* amorphous HfO2 with 6.7 OH per nm², tetrakis(dimethylamido)hafnium adsorbed on a full inhibitor layer of butylphosphonic acid (bound by BuPO3H2 + OH* → PC4H10O3* + H2O; 3.3 per nm²), less one molecule per cell,, 1.19 nm² cell, gas at 10 Pa: transition-state theory on rev-vdW-DF2//r²SCAN+rVV10 (remark: not checked against measurements; one patch of a glass that a learned potential made; with estimated vibrations) log10 of the equilibrium site occupancy (fraction of sites) by the intact molecule at 250 °C, neglecting reactions -6.7
* amorphous Al2O3 with 7.2 OH per nm², tricarbonyl(cycloheptatriene)molybdenum adsorbed on a full inhibitor layer of acetic acid (bound by AcOH + OH* → C2H3O2* + H2O; 5.4 per nm²), 1.11 nm² cell, gas at 10 Pa: transition-state theory on ωB97M-V//r²SCAN+rVV10 (remark: not checked against measurements; one patch of a glass that a learned potential made; the reference layer relaxed to a lower form; the slab has a lower form; with estimated vibrations) log10 of the equilibrium site occupancy (fraction of sites) by the intact molecule at 250 °C, neglecting reactions -7.2
* dried a-SiO₂ substrate with strained Si exposed at the surface and free OH at 1.4 groups/nm², SiH4 adsorbed, surface cell area 1.45 nm², p = 10 Pa: transition-state theory on rev-vdW-DF2//r²SCAN+rVV10 (remark: not checked against measurements; one patch of a glass that a learned potential made; the slab has a lower form) log10 of the equilibrium site occupancy (fraction of sites) by the intact molecule at 250 °C, neglecting reactions -7.5
* native oxide of molybdenum, modeled as amorphous MoO₃ with 4.1 OH per nm², MoCl5 adsorbed on a full inhibitor layer of butanethiol (bound by BuSH + OH* → C4H9S* + H2O; 4.1 per nm²), surface cell area 1.46 nm², p = 10 Pa: transition-state theory on rev-vdW-DF2//r²SCAN+rVV10 (remark: not checked against measurements; one patch of a glass that a learned potential made; with estimated vibrations) log10 of the equilibrium site occupancy (fraction of sites) by the intact molecule at 400 °C, neglecting reactions -8.4